Simulation summary

## GaCuHf4C2 (space group P-6m2, hexagonal), neutral antisite Ga on the Hf sublattice (site 2 of 2), 32-atom simulation cell, with respect to the elemental phases
r2SCAN results
formation energy: 2.14 eV

## PtSi (space group I4/mcm, tetragonal), (101)-oriented surface, 8.0 Å thick layer
LDA results
remark: doubtful: it includes the strain energy of another functional's geometry
surface energy γ: 1.68 J m⁻²